Within DFT-r2SCAN, an O atom (bonded to 1 In and 3 Zn; 3.77 Å from the defect) at an O vacancy (charge 0; the missing O was bonded to 1 In and 3 Zn; nearest metals Zn at 1.6 Å, Zn at 1.8 Å, In at 1.9 Å, Zn at 2.5 Å and Ga at 3.3 Å) in amorphous InGaZnO4 (remark: such values missed their lab check; a learned potential made the glass) is found to have a quadrupole coupling C_Q of ¹⁷O of -2.37 MHz and a field-gradient asymmetry η of 0.75.